Simulation summary

| compound | case | theory | remark | energy of the transition state less that on the clean surface, both relative to the gas [eV] |
|---|---|---|---|---|
| surface reaction Ir(hfac)(CO)₂* -> Ir(CF₃C(O)CC(CF₃)O)(CO)₂* + H* over the (211) facet of Ir precovered with 2.2 Si per nm² | 1.82 nm² cell, hfac: hexafluoroacetylacetonate | r2SCAN+rVV10//rev-vdW-DF2 | the same calculation in rev-vdW-DF2 missed its lab check on clean surfaces' barriers; it binds differently on the clean surface | -0.14 |
| reaction O₂* → 2 O* on Ru(10-15) precovered with 1.2 dmbd per nm² | 1.69 nm² cell, dmbd: 2,3-dimethylbutadiene | optB88-vdW//rev-vdW-DF2 | the same calculation in rev-vdW-DF2 missed its lab check on clean surfaces' barriers; the clean surface's value is doubtful; the clean surface's cell may differ in width | -0.09 |
| reaction Rh(cod)(Cp)* + O* → Rh(cyclo[CCHCHCHCH])(cod)* + OH* on Rh(211) precovered with 7.9 O per nm² | 1.78 nm² cell, cod: 1,5-cyclooctadiene | r2SCAN+rVV10//rev-vdW-DF2 | the same calculation in rev-vdW-DF2 missed its lab check on clean surfaces' barriers; the layer rearranges into a higher form than its reference, and a lower one may exist; the slab's lower magnetic state isn't used; the clean surface's cell may differ in width | 2.71 |